Formula; Symmetry; Case; Functional; Remark; γ_surf [J m-2]; experiment
monoclinic ScBi3Se6; P21/m; (010) face, 6.0 Å thin film; DFT (PBEsol); -; 0.55; -
L12 TiIr3; Pm-3m; (111) face, 4.4 Å thin film; DFT (r2SCAN); -; 2.56; -
tetragonal NaAgIn2Te4; I-42m; (100) face, 16.0 Å thin film; PET-OMat-S (machine-learned potential); -; 0.42; -
orthorhombic hafnium monoboride; Cmcm; (001) face, 8.0 Å thin film; MACE-MPA-0 (machine-learned potential); -; 2.51; -
antiferroelectric potassium cyanide; -; (001) face, 21.1 Å thin film; N12-SX; doubtful: it includes the strain energy of another functional's geometry; 0.30; -
Pd4Te; P-421c; (001) surface, 11.5 Å film; r2SCAN+SOC; doubtful: it includes the strain energy of another functional's geometry; 1.13; -
rhombohedral Hg3ZnSe2Te2; R3m; (11-20) face, 6.6 Å thin film; GAM; doubtful: it includes the strain energy of another functional's geometry; 0.09; -
orthorhombic TiSiC2; Pmc21; (010) face, 11.9 Å thin film; SCAN; doubtful: it includes the strain energy of another functional's geometry; 2.30; -
TiPdNiAu; I-4m2; (100) surface, 11.5 Å film; EAM (force field); -; 1.40; -
rhombohedral SnGeSeTe; R3m; (11-20) face, 6.3 Å thin film; MACE-MPA-0 (machine-learned potential); -; 0.34; -
BaZrPd2Sb2; P-3m1; (11-20) surface, 9.1 Å film; hybrid DFT (HSE06); doubtful: it includes the strain energy of another functional's geometry; 0.84; -
monoclinic FeAuSb4; P2/m; (110) face, 6.3 Å thin film; WC; doubtful: it includes the strain energy of another functional's geometry; 0.72; -
orthorhombic Ga3NP2; Imm2; (010) face, 21.9 Å thin film; HSEsol; doubtful: it includes the strain energy of another functional's geometry; 0.97; -
trigonal Mg2Cd2S3Te; P3m1; (11-20) face, 10.5 Å thin film; r2SCAN+D3(BJ); -; 0.48; -
orthorhombic WCrB; Immm; (100) face, 9.1 Å thin film; HISS; doubtful: it includes the strain energy of another functional's geometry; 4.50; -
MgYNi2Si2; P-3m1; (11-20) surface, 6.0 Å film; hybrid DFT (HSE06); doubtful: it includes the strain energy of another functional's geometry; 1.58; -
tetragonal ScNbSi; I4/mmm; (100) face, 7.7 Å thin film; HISS; doubtful: it includes the strain energy of another functional's geometry; 2.16; -
orthorhombic MnFe3Co2; Cmmm; (010) face, 11.9 Å thin film; hybrid DFT (HSE06); doubtful: it includes the strain energy of another functional's geometry; 2.71; -
Mg2NbIr; F-43m; (110) surface, 9.0 Å film; r2SCAN+rVV10; doubtful: it includes the strain energy of another functional's geometry; 1.95; -
monoclinic Cd2ZnTe3; Cc; (010) face, 13.5 Å thin film; bond-order (force field); -; 0.63; -
monoclinic Zr4ZnIn; C2/m; (110) face, 14.5 Å thin film; DFT (PBEsol); -; 1.72; -
rhombohedral zinc(II) selenide; R3m; (11-20) face, 4.0 Å thin film; DFT (PBEsol); -; 0.33; ZnSe (F-43m): surface energy 0.6 J/m² ((110) face, fracture energy, fracture experiments)
orthorhombic Ca3Mg2Ga; Cmmm; (100) face, 8.0 Å thin film; DFT (r2SCAN); -; 0.67; -
InGaAs2; I-42d; (110) surface, 12.5 Å film; hybrid DFT (HSE06); -; 0.60; -
rhombohedral Cd4ZnSe2Te3; R3m; (11-20) face, 4.4 Å thin film; DFT (PBEsol); -; 0.24; -
tetragonal ZrTaAg; P4/nmm; (100) face, 8.5 Å thin film; PET-OMat-S (machine-learned potential); -; 1.74; -
tetragonal BeCd3S4; I-42m; (100) face, 14.0 Å thin film; HSEsol; doubtful: it includes the strain energy of another functional's geometry; 1.16; -
trigonal SrBeAsH; P3m1; (11-20) face, 7.9 Å thin film; MS-B86bl; doubtful: it includes the strain energy of another functional's geometry; 0.65; -
monoclinic iridium monosilicide; P21/c; (010) face, 11.4 Å thin film; BEEF-vdW; doubtful: it includes the strain energy of another functional's geometry; 2.08; -
tetragonal W2IrRh; I4/mmm; (100) face, 5.8 Å thin film; rMS-RPBEl; doubtful: it includes the strain energy of another functional's geometry; 3.58; -
orthorhombic Mg5SSe4; Immm; (010) face, 10.8 Å thin film; PET-OMat-S (machine-learned potential); -; 0.30; -
Sc4S; R-3m; (10-11) surface, 11.7 Å film; r2SCAN+rVV10; -; 1.29; -